Crystal	Symmetry	Case	Theory	Result	expt.
MnCoNi₂ intermetallic	Pmmm, orthorhombic	-0.75% biaxial strain in the (001) plane	MEAM (force field)	energy relative to the unstrained structure 1.289 meV atom⁻¹; mean in-plane stress (negative in compression) -2.442 GPa	-
ScHfBi intermetallic	P4/nmm, tetragonal	-	PET-OMAD-S (machine-learned potential)	atomic volume 23.4 Å^3/atom	-
InLi₂ICl₂	I-42m, tetragonal	-	r2SCAN	effective mass of electrons 0.60 m0	-
LiAlSiGeO6	P2	+1% biaxial strain in the (010) plane	GW (G0W0 from HSE06)	theoretical band-gap energy 7.95 eV	-
L12 TaCo3	Pm-3m	-	rSCAN	D(E) averaged from about 0.2 eV below to about 0.2 eV above EF 0.734 states/eV per atom; average Fermi velocity 2.920 10⁵ m/s	-
indium nitride InN	R3m, rhombohedral	-	r2SCANh	theoretical band-gap energy 0.39 eV	InN (wurtzite, P63mc): band gap 0.69 eV (0 K)
titanium palladium nickel silicide Ti₂PdNiSi₄	Pm, monoclinic	-	PET-OMat-S (machine-learned potential)	formation energy -0.46 eV atom⁻¹	-
CAl₄Br₆O	R3m, rhombohedral	on the lattice of CAl4Cl6O	LDA	theoretical band-gap energy 1.92 eV	-